Simulation summary

Task: estimate the RPBE on rescaled r²SCAN geometries result for an interstitial N atom in Nb (space group Im-3m) (NH3 and H2 partial pressures of 1 bar each, compound formation neglected) (remark: the same calculation in r2SCAN missed its lab check on heats of solution; beyond the dilute limit, so only a formal value).
Answer: log10 of the equilibrium concentration of dissolved N in atoms per host atom at 100 °C 23.2, log10 of the equilibrium concentration of dissolved N in atoms per host atom at 400 °C 13.6 and log10 of the equilibrium concentration of dissolved N in atoms per host atom at 800 °C 9.4

Task: estimate the r²SCAN+rVV10 on rescaled r²SCAN geometries result for N trapped at a vacancy in V (space group Im-3m) (vacancies in equilibrium, under 1 bar of N2, if no compound forms) (remark: not checked against measurements; run without spin, though r2SCAN would give the crystal moments; a site further from the vacancy may bind it more; beyond the dilute limit, so only a formal value).
Answer: log10 of the equilibrium concentration of dissolved N in atoms per host atom at 100 °C 3.9, log10 of the equilibrium concentration of dissolved N in atoms per host atom at 400 °C 0.5 and log10 of the equilibrium concentration of dissolved N in atoms per host atom at 800 °C -1.0

Task: estimate the RPBE on rescaled r²SCAN geometries result for an interstitial N atom in RhSi (space group Pnma) (N2 partial pressure of 1 bar, provided no compound precipitates) (remark: not checked against measurements).
Answer: log10 of the equilibrium concentration of dissolved N in atoms per host atom at 100 °C -37.0, log10 of the equilibrium concentration of dissolved N in atoms per host atom at 400 °C -22.7 and log10 of the equilibrium concentration of dissolved N in atoms per host atom at 800 °C -16.0

Task: estimate the RPBE on rescaled r²SCAN geometries result for an interstitial N atom in PtAl2 (space group Fm-3m) (NH3 and H2 partial pressures of 1 bar each, compound formation neglected) (remark: not checked against measurements; a lower, broken-up form of the interstitial isn't counted).
Answer: log10 of the equilibrium concentration of dissolved N in atoms per host atom at 100 °C -26.3, log10 of the equilibrium concentration of dissolved N in atoms per host atom at 400 °C -13.8 and log10 of the equilibrium concentration of dissolved N in atoms per host atom at 800 °C -7.8

Task: estimate the PBEsol on rescaled RPBE geometries result for an interstitial N atom in Ni (space group Fm-3m) (ferromagnetic host, exposed to NH3 and H2 at 1 bar each, provided no compound precipitates) (remark: the same calculation in RPBE missed its lab check on heats of solution).
Answer: log10 of the equilibrium concentration of dissolved N in atoms per host atom at 100 °C -16.9, log10 of the equilibrium concentration of dissolved N in atoms per host atom at 400 °C -8.9 and log10 of the equilibrium concentration of dissolved N in atoms per host atom at 800 °C -4.9

Q: What does r²SCAN+rVV10 on rescaled r²SCAN geometries give for an interstitial N atom in Ir (space group Fm-3m) (N2 partial pressure of 1 bar, provided no compound precipitates) (remark: the same calculation in r2SCAN missed its lab check on heats of solution)?
A: The log10 of the equilibrium concentration of dissolved N in atoms per host atom at 100 °C is -44.0, the log10 of the equilibrium concentration of dissolved N in atoms per host atom at 400 °C is -26.4 and the log10 of the equilibrium concentration of dissolved N in atoms per host atom at 800 °C is -18.2.

Task: estimate the r²SCAN+rVV10 on rescaled r²SCAN geometries result for vacancy-trapped nitrogen in Pd (space group Fm-3m) (exposed to N2 gas at 1 bar, equilibrium vacancy population, compound formation suppressed) (remark: not checked against measurements; run without spin, though r2SCAN would give the crystal moments).
Answer: log10 of the equilibrium concentration of dissolved N in atoms per host atom at 100 °C -33.2, log10 of the equilibrium concentration of dissolved N in atoms per host atom at 400 °C -20.0 and log10 of the equilibrium concentration of dissolved N in atoms per host atom at 800 °C -13.8

Q: What does RPBE on rescaled r²SCAN geometries give for vacancy-trapped nitrogen in Zr (space group P6_3/mmc) (exposed to N2 gas at 1 bar, equilibrium vacancy population, compound formation suppressed) (remark: not checked against measurements; a site further from the vacancy may bind it more; beyond the dilute limit, so only a formal value)?
A: The log10 of the equilibrium concentration of dissolved N in atoms per host atom at 100 °C is 7.9, the log10 of the equilibrium concentration of dissolved N in atoms per host atom at 400 °C is 2.8 and the log10 of the equilibrium concentration of dissolved N in atoms per host atom at 800 °C is 0.5.

Q: What does r2SCAN meta-GGA give for N trapped at a vacancy in Mo (space group Im-3m) (vacancies in equilibrium, under 1 bar each of NH3 and H2, if no compound forms) (remark: not checked against measurements)?
A: The log10 of the equilibrium concentration of dissolved N in atoms per host atom at 100 °C is -29.7, the log10 of the equilibrium concentration of dissolved N in atoms per host atom at 400 °C is -15.5 and the log10 of the equilibrium concentration of dissolved N in atoms per host atom at 800 °C is -8.8.

Task: estimate the r²SCAN+rVV10 on rescaled r²SCAN geometries result for interstitial N in Hf (space group P63/mmc) (under 1 bar each of NH3 and H2, if no compound forms) (remark: the same calculation in r2SCAN missed its lab check on heats of solution; beyond the dilute limit, so only a formal value).
Answer: log10 of the equilibrium concentration of dissolved N in atoms per host atom at 100 °C 52.5, log10 of the equilibrium concentration of dissolved N in atoms per host atom at 400 °C 29.7 and log10 of the equilibrium concentration of dissolved N in atoms per host atom at 800 °C 19.3

Task: estimate the PBEsol on rescaled r²SCAN geometries result for an interstitial N atom in W (space group Im-3m) (NH3 and H2 partial pressures of 1 bar each, compound formation neglected) (remark: the same calculation in r2SCAN missed its lab check on heats of solution).
Answer: log10 of the equilibrium concentration of dissolved N in atoms per host atom at 100 °C -26.1, log10 of the equilibrium concentration of dissolved N in atoms per host atom at 400 °C -13.7 and log10 of the equilibrium concentration of dissolved N in atoms per host atom at 800 °C -7.7

Task: estimate the RPBE on rescaled r²SCAN geometries result for interstitial N in Al3Sc (space group Pm-3m) (under 1 bar each of NH3 and H2, if no compound forms) (remark: not checked against measurements).
Answer: log10 of the equilibrium concentration of dissolved N in atoms per host atom at 100 °C -4.0